{"formula": "ZnSiO3", "sg": "R3c, #161", "xc": "GGA-PBEsol", "directionally averaged hole effective mass (harmonic mean) [m₀]": 1.988, "G_Hill [GPa]": 145.8, "E_Hill [GPa]": 366.1, "C11 [GPa]": 511.6, "C12 [GPa]": 191.2, "C13 [GPa]": 123.6}
{"formula": "ordered Mg0.25Zn0.75Se", "sg": "P-43m, #215", "xc": "WC", "directionally averaged hole effective mass (harmonic mean) [m₀]": 0.268, "enthalpy of mixing ΔH_mix from the F-43m end members ZnSe and MgSe [meV per atom]": 13.32}
{"formula": "W2MoS4Se2", "case": "ultrathin sheet", "xc": "WC", "directionally averaged hole effective mass (harmonic mean) [m₀]": 0.473}
{"formula": "ordered Sn0.75Ge0.25Se2", "sg": "P-3m1, #164", "case": "ultrathin sheet, number of layers: 1", "xc": "PBE+D3(BJ)", "directionally averaged hole effective mass (harmonic mean) [m₀]": 0.342}
{"formula": "ScGe2SbS5", "sg": "P3m1, #156", "case": "ultrathin sheet, number of layers: 1", "xc": "MS2", "directionally averaged hole effective mass (harmonic mean) [m₀]": 0.559}
{"formula": "ordered Cd0.5Zn0.25Hg0.25Te", "sg": "Cm, #8", "xc": "WC", "directionally averaged hole effective mass (harmonic mean) [m₀]": 0.078}
{"formula": "ordered Cs0.5K0.5Ag2Cl2I0.5Br0.5", "sg": "Pm, #6", "xc": "AM05", "remark": "doubtful", "directionally averaged hole effective mass (harmonic mean) [m₀]": 2.365}
{"formula": "AuI", "sg": "P4_2/ncm, #138", "xc": "PBE+D3(BJ)", "directionally averaged hole effective mass (harmonic mean) [m₀]": 0.517}